DFT results

DFT-LDA predicts that a sheet of rhombohedral MnBi2Te4 [No. 166] (2 monolayers) has an E_vac − E_CBM of 4.25 eV. DFT-LDA gives a sheet of Ge4S2SeTe [Pm] (2 layers) (remark: doubtful) an E_vac − E_CBM of 3.89 eV. HSE06 hybrid DFT predicts that the (11-20) facet of trigonal Ga3PAsSb [No. 156] (8.1 Å thick film) has an E_vac − E_CBM of 3.80 eV. vdW-DF-C09 gives a (110) film of BP (thickness t ≈ 11 Å) an E_vac − E_CBM of 5.25 eV. DFT-LDA predicts that the (110) facet of zinc-blende GaN [No. 216] (11.1 Å thick film) has an E_vac − E_CBM of 4.57 eV. Experimentally, GaN (wurtzite, P63mc) has an electron affinity of 4.1 eV (298 K). HSE06@PBE gives the (110) facet of rock-salt LiCl [No. 225] (14.3 Å thick film) an E_vac − E_CBM of 1.31 eV. DFT (PBEsol) predicts that a (010) film of InI (about 12 Å thick, with Na for the outermost In) has an E_vac − E_CBM of 2.75 eV. PBE+D3(BJ) gives the (110) facet of cubic Ba2AgSb [No. 225] (8.9 Å thick film) an E_vac − E_CBM of 2.19 eV.